First-principles data

[HSE06 on r²SCAN geometries] amorphous oxide of In and Zn in the atomic ratio 1:5, O atom (bonded to 2 In and 2 Zn; 3.70 Å from the defect) at an O vacancy (charge +2; the missing O was bonded to 2 In and 2 Zn; nearest metals Zn at 2.3 Å, Zn at 2.4 Å, In at 2.4 Å, In at 2.7 Å and Zn at 2.9 Å) (remark: such values missed their lab check; a learned potential made the glass): nuclear quadrupole coupling constant C_Q of ¹⁷O = 2.52 MHz
[PBEsol at r²SCAN's lattice] indium(III) phosphide, O replacing P (OP), charge +1, Td symmetry, local vibrational mode: the only one, 3-fold degenerate, in a phonon gap (remark: its lab check passed, but had no case like this): harmonic vibrational frequency (64-site supercell, single k-point) = 263 cm-1
[DFT (r2SCAN)] amorphous indium gallium zinc oxide (In:Ga:Zn = 2:1:1 in atomic ratio) with interstitial oxygen, at a site where it rests at charge 0 as a peroxide ion, with O bonded to Zn at 2.06 Å, In at 2.18 Å, In at 2.40 Å, and O bonded to In at 2.16 Å, In at 2.19 Å, Zn at 2.28 Å, Fermi level at the conduction band minimum, against ½O2 (remark: a learned potential made the glass; not checked against measurements, and a related check on crystals missed; one site in one model; a lower form exists): energy of formation for charge state -2 = -0.55 eV
[transition-state theory with Eckart tunneling on PBE0-D3(BJ)//ωB97X-D3(BJ)] Zn(C₂H₅)₂ + (CH₃)₃CNH₂ → Zn((CH₃)₃CNH)(C₂H₅) + C₂H₆ (protonolysis, gas phase) (remark: the same calculation in ωB97M-V missed its lab check on rates): log₁₀[k∞(100 °C)/(cm³ molec⁻¹ s⁻¹)] = -25.7, log₁₀[k∞(200 °C)/(cm³ molec⁻¹ s⁻¹)] = -23.7, log₁₀[k∞(300 °C)/(cm³ molec⁻¹ s⁻¹)] = -22.3, log₁₀[k∞(400 °C)/(cm³ molec⁻¹ s⁻¹)] = -21.3
[hybrid DFT (HSE06)] h-boron nitride in P6₃/mmc, hexagonal, C–C defect pair (CN–CB), at the measured lattice, charge -1, spin 1/2, about C2v symmetry, nucleus: N with 1 C at 1.42 Å and 2 B at 1.44 to 1.46 Å, 1.42 Å from the atom with the most spin, mean of 2 alike: ¹⁴N HFC principal value Aii (lowest in magnitude) = -6.63 MHz, intermediate-magnitude principal value of the ¹⁴N hyperfine tensor = -6.81 MHz, principal ¹⁴N hyperfine coupling constant of largest magnitude = -6.91 MHz, core-polarization contribution to the ¹⁴N isotropic hyperfine coupling constant = 0.95 MHz
[r²SCAN+rVV10] a free-standing (-111) film of 6 cation layers cut from monoclinic (P21/c) Hf0.5Zr0.5O2, Hf and Zr in alternate planes, 2×1 cell, bare, doped with 1 Si for Hf per 88 Å² cell, dopants in the outermost cation layer (remark: not checked against measurements; the k-mesh can miss a band edge): ionization energy of the surface near the dopants = 7.26 eV, ionisation energy of the far face = 6.83 eV, electron affinity χ on the dopant side = 3.29 eV, electron affinity (E_vac − EC), far face = 2.87 eV, calculated Eg (counting any surface states) = 3.96 eV
[rev-vdW-DF2] Ru(acac)2(CO)2 adsorbed on Ru(0001) precovered with 4.4 C2H5 per nm², 1.59 nm² cell, acac: acetylacetonate (remark: the layer rearranges into a higher form than its reference, and a lower one may exist; the search may have missed a lower arrangement of the layer): longest Ru–C bond in the adsorbed species = 2.10 Å
[optB88-vdW//rev-vdW-DF2] the reaction Al(C2H5)3* → Al(C2H5)2* + C2H5* on Al-terminated θ-CuAl2(001) precovered with 6.2 I per nm², 1.46 nm² cell (remark: the same calculation in rev-vdW-DF2 missed its lab check on clean surfaces' barriers): intrinsic activation energy of the surface step, from the adsorbed reactant = 1.28 eV, transition-state energy relative to the gas-phase reactant = 0.45 eV
[hybrid DFT (HSE06)] cubic GaAl₃P₄ in P4̄3m, cubic, F replacing P (FP), an ordered alloy: transition level (+2/0) above Ev = 1.08 eV, transition level (+2/0) below Ec = 1.23 eV
[r²SCAN on r²SCAN+rVV10 geometries] bare Al(111), surface Al atom (bonded to 3 Al, and to 3 F of the adsorbate; 1.2 Å above the adsorbate-free surface's top heavy atom) beside the adsorbed product of the step WF5* → WF4* + F* (earlier: WF6 dissociates at its bond to F), coverage 0.91 per nm² (remark: not fully relaxed in its magnetic state; may be in another magnetic state; the product may have lower forms): Bader charge on Al in the ground state = 1.68 e, final-state Bader charge of Al, including the core-hole charge = 1.19 e
[rev-vdW-DF2] bare Co(0001) substrate, ordered monolayer of the phosphonic acid C11H26NO3P (R-PO(OH)2 → RPO3H* + ½ H2, R = 11-aminoundecyl), 3.17 molecules per nm², 1 per cell (remark: not checked against measurements; uncertain by about 0.2 μB): spin moment of the ferromagnetic slab after coating minus that before = 0.1 μB per molecule
[PBEsol on HSE06 geometries] wurtzite AlN in P63mc, Ge on Al's site next to a vacancy of Al, charge +1, spin 3/2, about Cs symmetry, nucleus: Al with 4 N at 1.87 to 1.88 Å, 1.88 Å from the atom with the most spin, mean of 2 alike (remark: the isotropic part lacks core polarization): ²⁷Al isotropic hyperfine coupling constant = -7.97 MHz, b(²⁷Al) = (A∥ − A_iso)/2 = 0.38 MHz
[HSE06 on r²SCAN geometries] Zn₂SnO₄ (P₄₁₂₂) with 6.25% Ta substitution for Zn (1.5×10²¹ cm⁻³), periodic array of neutral dopants, site beside 6 O, at the undoped r2SCAN lattice, site symmetry 1, no spin-orbit coupling (remark: not checked against measurements): calculated mean energy of the second-lowest majority-spin in-gap impurity band relative to the VBM = 2.35 eV, calculated second-lowest majority-spin gap impurity band minimum relative to the VBM = 2.04 eV, calculated top of the second-lowest majority-spin impurity band in the band gap, measured from the valence-band maximum = 2.44 eV, filling of the second-lowest majority-spin impurity band in the gap = 100 %, share on Ta of the second-lowest majority-spin impurity band in the gap = 8 %, neighbor-atom character around Ta of the second-lowest in-gap impurity band in the majority-spin channel = 30 %
[hybrid DFT (HSE06)] tetragonal STO in I4/mcm, tetragonal, Ni replacing Ti (NiTi), charge -1, spin 1/2, about C1 symmetry, nucleus: O with 1 Ni at 1.90 Å, 1 Ti at 1.99 Å and 4 Sr at 2.65 to 2.77 Å, 1.9 Å from the atom with the most spin (remark: some of the distortion may be the host's own): ¹⁷O hyperfine coupling (Axx + Ayy + Azz)/3 = -8.98 MHz, anisotropic ¹⁷O hyperfine coupling constant b (A∥ = a + 2b) = 3.95 MHz, ¹⁷O quadrupolar coupling constant CQ = -6.28 MHz, ηQ = 0.03, Voronoi atomic spin population ρ = -0.033 electrons, s-projected spin magnetization within the atom's PAW sphere = 0.001 electrons
[DFT (PBEsol)] diffusion of the pair of substitutional Cu and a vacancy on Al sites along the Σ3 (111)[1-10] symmetric tilt grain boundary in CsCl-type RhAl (remark: not checked against measurements): energy barrier to migration along [11̄0] = 2.22 eV, energy barrier to migration along [112̄] = 2.22 eV, lowest-direction migration energy relative to bulk = -0.29 eV, migration barrier in the easiest direction minus the bulk's, plus the segregation energy = -1.21 eV
[r²SCAN + one-dimensional multiphonon theory with HSE06 coupling] sinoite (disilicon dinitride oxide), Sb replacing Si (SbSi), net spin 0 μB at charge +1 and 1 μB at charge 0 (remark: such values missed their lab check badly, and real capture can be far faster): direct NMP hole capture cross section, 300 K, charge state 0 = 7.1e-17 cm²
[hybrid DFT (HSE06)] HZO in Pc, monoclinic, Y–F defect pair (YHf–FO), polar orthorhombic phase, Hf and Zr in alternate (001) planes, charge +1, spin 1/2, on the O site with 2 Hf and 1 Zr at a mean 2.11 Å, about C1 symmetry, nucleus: F with 1 Y at 2.20 Å, 1 Zr at 2.21 Å, 1 Hf at 2.23 Å and 1 O at 2.41 Å, part of the defect, 3.17 Å from the atom with the most spin (remark: a lower, rearranged state exists; in a test radical the isotropic part was over 25% off the all-electron value): isotropic part of the fluorine-19 hyperfine coupling = -1.04 MHz, ¹⁹F dipolar hyperfine coupling T (A∥ = A_iso + 2T) = 1.40 MHz
[PBEsol on HSE06 geometries] gallium(III) nitride, Sc–Cd defect pair (ScGa–CdGa), charge 0, spin 1/2, about Cs symmetry, nucleus: Cd with 4 N at 2.14 to 2.28 Å, part of the defect, 2.28 Å from the atom with the most spin: Voronoi atomic spin population ρ = 0.036 electrons
[DD-r²SCAN] beta-gallium(III) oxide, Sb replacing Ga (SbGa), on the Ga site with 6 O neighbours at a mean 2.00 Å, net spin 0 μB at charge +2 and 1 μB at charge +1 (remark: one charge is never the lowest (negative U); the host also self-traps holes; such values missed their lab check): emission linewidth at 0 K for hole capture by the +1 charge state = 0.70 eV
[r²SCAN+rVV10] amorphous SiO₂ with one OH group per six Si atoms (Si₃₆O₇₅H₆ model), reaction Si-O + CH3OH → Si-OCH3 + H-O of one molecule with one Si-O bond, at one 1.62 Å bond picked as typical, with the attacked Si bonded to 4 O, and the leaving O to 2 Si at an angle of 128° to the bond, in the product (remark: the glass is a bond-switching model): QTAIM charge of the attacked Si center = 3.26 e, net Bader charge on the departing O = -1.48 e, Bader effective charge of the O atom originating from the molecule = -1.40 e, partial charge (Bader) on the transferred H = 0.66 e
[rev-vdW-DF2] SiHCl₃* → SiCl₃* + H* on Cl-precovered, Si-terminated NbSi₂(101̄2) (9.1 Cl/nm²), 1.53 nm² cell (remark: this method missed its lab check on clean surfaces' barriers; the surface itself rearranges; the layer rearranges into a lower form than its reference; an adsorbed state may be short-lived; the layer has a lower arrangement that the search missed; counts from the reactant's rearranged layer; the top may be too high, as its layer is in a higher form than the reactant's; the search may have missed a lower arrangement of the layer; may include a further rebuilding of the surface): intrinsic activation energy of the surface step, from the adsorbed reactant = 1.75 eV
[PBEsol (partly with r²SCAN force constants) + T-matrix] cubic boron arsenide, interstitial Ti atom (Tiᵢ), charge +1, 3 unpaired electrons (remark: not checked against measurements; leaves out scattering by the defect's spin or reorientation): lowest resonant phonon-scattering frequency, sharp or broad, from the scattering phase shifts = 6.5 THz
[r²SCAN ΔSCF on r²SCAN+rVV10 geometries] Ge(100)-2×1 surface saturated with H–Ge–Ge–OH dimers, all oriented the same way within a row, Hf atom (bonded to 4 Cl, and to 2 O of the surface) of intact adsorbed HfCl4, coverage 0.78 per nm² (remark: not checked against measurements; at best metastable, as a reacted form is lower; less sure, as electrons probably drifted into a level that the hole pulls down; less sure for a transition metal in a compound): Hf 4f7/2 CLS relative to Hf coordinated to 4 Cl in an isolated HfCl₄ molecule = -2.68 eV, final-state component ΔE_final of the Hf 4f7/2 shift from Hf bonded to 4 Cl in HfCl₄ gas = -1.51 eV
[r²SCAN-D4//ωB97X-D3(BJ)] gas-phase oxidative addition NbCp(CO)3 + SiH2Cl2 → Nb(SiH2Cl)CpCl(CO)3 (remark: the same calculation in ωB97M-V missed its lab check on transition metals' reaction enthalpies): enthalpy of reaction at 298 K = -81.4 kJ mol⁻¹